Computed values

Cl diffusion along the Σ3 (111)[1-10] symmetric tilt grain boundary in bcc W | DFT-r2SCAN (remark: this method missed its lab check) | Cl interstitial/interstitialcy migration energy, [1-10] direction: 1.67 eV | Cl interstitial/interstitialcy migration energy, [11-2] direction: 1.67 eV
Cl migration along a Σ3 [1-10](111) symmetric tilt boundary of bcc-Mo | DFT-r2SCAN (remark: this method missed its lab check) | Cl interstitial/interstitialcy migration energy, [1-10] direction: 1.32 eV | Cl interstitial/interstitialcy migration energy, [11-2] direction: 1.34 eV